Computed values

At the r2SCAN level, strontium ruthenium tantalum oxide (Sr2RuTaO6) [C2/m] shows an average volume of strontium atoms by Bader partitioning of 15.8 Å³, an average volume of ruthenium atoms by Bader partitioning of 11.3 Å³, an average volume of tantalum atoms by Bader partitioning of 8.9 Å³ and an average volume of oxygen atoms by Bader partitioning of 12.3 Å³.